First-principles data

[r2SCAN-D4//ωB97X-D3(BJ)] process e⁻ + GaF2(OH) → GaF2⁻ + OH (DEA, gas phase) (remark: not checked against measurements): thermodynamic energy threshold E_thr at 0 K = 1.30 eV
[PBEsol + Boltzmann transport] CsCl-type IrAl(110) under a thin melt-quenched SiC layer, layer of 43 atoms per nm², mean of 2 samples, 101 Å² surface cell (remark: the same calculation in r2SCAN missed its lab check on pure metals; a learned potential made the layer; a wider cell would probably scatter more): degree of diffuse electron scattering, 1 - p (0 when purely specular) = 0.399, excess resistivity × film thickness per surface, thick-film limit, mean over current directions = 16.28 μΩ cm nm, surface-scattering contribution to the resistivity–thickness product per surface, thick-film limit, current along [001] = 11.82 μΩ cm nm, surface-scattering contribution to the resistivity–thickness product per surface, thick-film limit, current along [1-10] = 20.60 μΩ cm nm
[HSE06 on r2SCAN+rVV10 geometries] antipolar orthorhombic Pbca Hf0.5Zr0.5O2 with an yttrium cation fraction of 6.25% and a compensating oxygen-vacancy concentration of 1.56% of O sites, Hf15Zr15Y2O63 SQS supercell, one configuration, matched to the polar phase's (111) plane at 0% biaxial strain, own lowest-energy orientation (remark: not checked against measurements): offset of the highest occupied level from that of the polar Pca2_1 film, aligned at the anions = -0.10 eV, conduction band edge relative to that of the polar Pca21 film, with levels aligned at the anions = 0.05 eV
[DFT-r2SCAN] Σ3 [1-10]((55-7)/(-1-13)) asymmetric tilt GB of fcc Au (remark: not checked against measurements; a lower structure may exist; may depend on the cell's size): work of separation of the interface = 1.63 J m-2
[transition-state theory on HSE06-D3(BJ)//r2SCAN+rVV10 with a CCSD(T) cluster correction] Si(100)-(2×1), with one F on each dimer atom, etch step (*Si)2(*SiF)Si• + CH3Cl(g) → (*Si)2(*SiF)SiCl + CH3(g) (the dangling bond taking Cl from CH3Cl), 1.18 nm² cell (remark: this method missed its lab check on barriers; semilocal DFT tends to lower or remove radicals' barriers): base-10 logarithm of the reaction rate in s⁻¹ per unoccupied site, starting from the gaseous reactant at 1 Torr and 25 °C = -0.6, base-10 logarithm of the reaction rate in s⁻¹ per unoccupied site, starting from the gaseous reactant at 1 Torr and 250 °C = 1.2, base-10 logarithm of the reaction rate in s⁻¹ per unoccupied site, starting from the gaseous reactant at 1 Torr and 600 °C = 2.4, log10 of the rate constant in s⁻¹ for reaction from the adsorbed state at 25 °C = 4.2, log10 of the rate constant in s⁻¹ for reaction from the adsorbed state at 250 °C = 7.9, log10 of the rate constant in s⁻¹ for reaction from the adsorbed state at 600 °C = 10.0
[HSE06 on r2SCAN geometries] amorphous InGaO_x (In/Ga = 1/1), In atom (with a share of the trapped electrons; neighbours O at 2.12, 2.16, 2.20 and 2.24 Å; nearest metal In at 2.87 Å; 2.98 Å from the defect) at interstitial H (charge -1; as a hydroxyl; nearest metals In at 2.7 Å, In at 2.7 Å, Ga at 2.9 Å, In at 3.0 Å and In at 3.0 Å) (remark: such values missed their lab check, which had only other elements; a learned potential made the glass; metals trap two of the electrons, and in HSE06 such forms are almost never as stable as charge +1): quadrupole coupling constant C_Q of ¹¹⁵In = 171 MHz, asymmetry parameter of the nuclear quadrupole interaction = 0.25
[r2SCAN+rVV10] bare Ru(0001), tetrakis(tert-butoxo)hafnium adsorbed on a full inhibitor layer of (dimethylamino)trimethylsilane (bound by SiMe3(NMe2) → SiC5H14N* + ½ H2; 1.9 per nm²), less one molecule per cell,, 1.57 nm² cell (remark: not checked against measurements; the inhibitors move aside, over an unknown barrier): ΔE_ads for the molecularly adsorbed state (negative = stable) = -1.24 eV
[DFT-HSE06] alpha-quartz SiO2 in #154, Cr_Si, charge 0, spin 1, about C2 symmetry, nucleus: Si with 4 O at 1.61 to 1.62 Å, 3.13 Å from the atom with the most spin, mean of 2 alike, the lower in isotropic coupling's size of 2 such: Voronoi spin population of the atom = 0.005 electrons, Ns↑ − Ns↓ in the atom's PAW sphere = 0.001 electrons, integrated p spin density inside the atomic PAW sphere = 0.002 electrons, atomic d spin population ρd (PAW sphere) = 0.001 electrons
[rev-vdW-DF2] CH3CH2CHC adsorbate on RuAl(100), Al-terminated: net Bader charge of the adsorbate = -1.47 e, adsorption-induced work function change at a coverage of one adsorbate per 1.07 nm² = -0.01 eV, highest-frequency harmonic mode of the adsorbate = 3007 cm^-1
[DD-r2SCAN] zircon-type HfSiO4, V_Hf, net magnetization 1 μB (q = -1), 0 μB (q = -2) (remark: one charge is never the lowest (negative U); such values missed their lab check): reorganisation energy λ for q = -1, starting at the q = -2 equilibrium geometry = 1.44 eV, Huang-Rhys parameter for charge state -1, from the relaxed geometry of charge state -2 = 35, effective phonon energy ħΩ in charge state -1, along the -1/-2 configuration coordinate = 36 meV, reorganisation energy λ for q = -2, starting at the q = -1 equilibrium geometry = 1.64 eV, Huang-Rhys parameter for charge state -2, from the relaxed geometry of charge state -1 = 34, effective phonon energy ħΩ in charge state -2, along the -1/-2 configuration coordinate = 43 meV
[ωB97M-V//ωB97X-D3(BJ)] the gas-phase dissociative electron attachment e⁻ + SiHCl2 → SiHCl + Cl⁻ (remark: not checked against measurements): thermodynamic energy threshold E_thr at 0 K = -0.34 eV
[rev-vdW-DF2] N in place of one Ti atom 4.5 Å below the Si-terminated C49-TiSi2(021) surface, axes a < c < b, N relaxes off the site (remark: this method missed its lab check on pure metals; the real surface would probably be partly covered by its own adatoms): E_subst for N replacing Ti, with μ(N) = E(NH3, gas) − (3/2)E(H2, gas) and μ(Ti) = E(solid Ti) per atom = 3.70 eV
[ωB97M-V/C-PCM//B3LYP-D4 with no outer waters and a literature proton hydration energy] aqueous acid–base equilibrium [ZrCl2(OH)2(H2O)2] ⇌ H⁺ + [ZrCl2(OH)3(H2O)]⁻ (remark: the same calculation in ωB97M-V/SMD missed its lab check): −log Ka at 25 °C = 1.7
[PBE0-D3(BJ)//ωB97X-D3(BJ)] gaseous ZnEt(OSiMe3), name: ethyl(trimethylsiloxo)zinc (remark: not checked against measurements): vertical ionization potential = 9.14 eV, adiabatic ionization energy = 8.55 eV
[transition-state theory on r2SCAN+rVV10] hydrogenated amorphous Si network (H12Si108) in which 10% of the atoms are H, one CO molecule, site: one cell's bottleneck, ring: 11 Si, center to nearest atom of undisturbed glass: 1.27 Å, shortest contact: C–H 2.22 Å (remark: not checked against measurements; a learned potential made the glass; for the intact gas, which may also react with the glass; the gas is partly an ion, which semilocal DFT favours; uncertain by an order of magnitude or more; a real film may be far more permeable): log_10 of the 25 °C dilute-gas permeability through that cell, expressed in mol s⁻¹ m⁻¹ Pa⁻¹ = -53.6, log_10 of the 200 °C dilute-gas permeability through that cell, expressed in mol s⁻¹ m⁻¹ Pa⁻¹ = -39.6, log_10 of the 400 °C dilute-gas permeability through that cell, expressed in mol s⁻¹ m⁻¹ Pa⁻¹ = -32.5
[transition-state theory with Eckart tunneling on ωB97M-V//ωB97X-D3(BJ)] homogeneous gas reaction in which CuCl oxidatively adds CH3OH to afford CuH(CH3O)Cl (remark: this method missed its lab check on rates; needs a change of spin, so may be far slower; may be far slower at low pressure; the pair may be trapped as a complex; a path in another spin may be far faster): log10 of the fraction of collisions that react via the triplet pathway at 100 °C in the high-pressure limit = -41.9, log10 of the fraction of collisions that react via the triplet pathway at 200 °C in the high-pressure limit = -33.8, log10 of the fraction of collisions that react via the triplet pathway at 300 °C in the high-pressure limit = -28.5, log10 of the fraction of collisions that react via the triplet pathway at 400 °C in the high-pressure limit = -24.7
[r2SCAN+rVV10] polar orthorhombic (Pca21) HfO2 with Ti on 18.8% of the cation sites, stress-free, one quasi-random Hf26Ti6O64 cell, single domain, axis 1 the long one and 3 along the polarization as counted from fluorite (remark: functionals disagree widely): frozen-ion piezoelectric stress coefficient e33 = 0.66 C/m², e33, ionic part = -2.68 C/m²
[DFT-PBEsol] O interstitial at the Σ5 (210)/[001] symmetric tilt GB in Cu3Au-type Al3Sc, A = 1.12 nm² per solute (remark: not checked against measurements): ΔE_seg for the preferred segregation site, vs an interstitial site in bulk Al3Sc (<0 = bound) = -0.69 eV
[scalar-relativistic r2SCAN] isolated system of one neutral zirconium atom and one neutral rhodium atom, lowest-energy state found, classical scattering from the repulsive branch, Rh incident on Zr at rest, as a function of laboratory energy (remark: not checked against measurements): nuclear stopping cross section at 213 eV = 468 eV Å², nuclear stopping cross section at 638 eV = 949 eV Å², nuclear stopping cross section at 2128 eV = 1860 eV Å², nuclear stopping cross section at 6384 eV = 2950 eV Å²
[DFT-HSE06] tetragonal P42/nmc ZrO2 with Ce substituting 37.5% of the cations, unstressed, disorder represented by a single Zr20Ce12O64 quasirandom cell (remark: not checked against measurements): average ion-clamped dielectric constant ε∞ = 5.07
[B2GP-PLYP-D3(BJ)//ωB97X-D3(BJ)] gaseous Co(NH2)2, name: diamidocobalt (remark: not checked against measurements): vertical ionization potential = 8.46 eV, adiabatic ionization energy = 7.76 eV
[PBE0-D3(BJ)] gas-phase reaction SnCl4(NH2Me) → SnCl4 + MeNH2: Sn-N bond length to the leaving ligand in the reactant = 2.327 Å, Wiberg-Mayer bond order to the leaving group (total) = 0.36, relaxed bond stiffness (inverse compliance) of the bond being cleaved = 79 N/m, net Bader charge on the leaving group in the reactant = 0.15 e, electronic dissociation energy to frozen fragments = 136 kJ/mol
[PBE0-D3(BJ)/SMD//B3LYP-D4] Si-N bond breaking in silicon nitride (modeled by the cluster Si(NH2)3-NHSiH3) by H2O with assistance from F⁻ in aqueous solution, 3 additional explicit H₂O, etchant at 1 mol L⁻¹, associative reaction path (remark: this method missed its lab check; the change with temperature is unreliable; ωB97M-V's Si-N barriers are far below those from measured etch rates): log10 of the per-bond transition state theory rate in s⁻¹ at 80 °C in 1 M etchant = -0.3
[r2SCAN+rVV10] amorphous SiBCN with 8 at.% H (Si28B24N54C8H10 model), reaction B-N + HF → B-F + H-N of one molecule with one B-N bond, single typical site, bond length 1.46 Å, target B coordination: 3 N, leaving N coordination: 1 B and 2 Si, angles to the bond at N: 81°, 83° (remark: the glass is a bond-switching model; other bonds change too; this glass's gap and easiest reactions may be those of defects): reaction-energy zero-point correction ΔZPE (free gas and pristine glass as reference) = 0.15 eV
[DD-PBE0 on r2SCAN+rVV10 geometries] Si-doped SrTiO3 perovskite (1 Si replacing Ti per 4 f.u.), P4/m, stress-free (remark: not checked against measurements): calculated energy band gap = 3.41 eV
[HSE06 on r2SCAN geometries] amorphous InGaZnO4 cooled from the melt at 3 K/ps, Ga atom (bonded to 4 O; 3.52 Å from the defect) at an O vacancy (charge +2; the missing O was bonded to 1 In, 1 Ga and 2 Zn; nearest metals Zn at 2.2 Å, In at 2.5 Å, Ga at 2.7 Å, Zn at 3.0 Å and In at 3.5 Å) (remark: such values missed their lab check; a learned potential made the glass; includes a lasting rearrangement of the glass): ⁷¹Ga quadrupolar coupling constant C_Q = 22.0 MHz
[rev-vdW-DF2] elementary step HCl* + O* → OH* + Cl* on IrAl(110) with mixed Al/Ir termination (remark: not checked against measurements): surface reaction energy ΔE, each adsorbate in its own cell = -0.97 eV
[r2SCAN+rVV10] H-covered Ge(001)-2×1, with its top layer of Si, band of the rock of SiH2 bonded to two Ge (2 modes per cell) at the reacting site before the step H* + H* → H2(g) (with both atoms from the first of two neighbouring top atoms that aren't dimerised (SiH-H and SiH-H); each site atom also has an outer H), slab model with a cell area of 2.6 nm²: harmonic vibrational frequency of the band's lowest mode = 367 cm^-1, ω_harm (highest mode of the band) = 401 cm^-1
[DD-r2SCAN] monoclinic ZrO2, Rh_Zr, most stable configuration of each charge state (remark: not checked against measurements): relaxation volume ΔV_rel of the 0 charge state = -1.2 Å3
[DFT-PBEsol] Zr substituting for Ni at the Σ3 (112)[1-10] symmetric tilt grain boundary in CsCl-type NiAl, one solute atom per 0.80 nm² (remark: not checked against measurements): effect of solute on work of separation, per solute atom, Rice-Wang (positive = cohesion-enhancing, negative = embrittling), ground-state solute site on either fracture surface = -1.43 eV
[ωB97X-D3(BJ)] gaseous AlH(NHtBu)⁺, singlet, cation of: (tert-butylamido)hydridoaluminium: net atomic charge of aluminum in the Hirshfeld scheme = 0.79 e, Hirshfeld charge on the terminal H atom bonded to the central Al = -0.07 e, Hirshfeld charge on the tert-butylamido ligand = 0.28 e
[RPBE] Al adatom on Al/Ni-terminated D513 Ni2Al3(01-11), ideal bulk truncation, energetically most favorable termination (remark: not checked against measurements; this ideal face wouldn't be stable in equilibrium): ΔEf^eff vs. stoichiometric bulk at 300 °C = 0.27 eV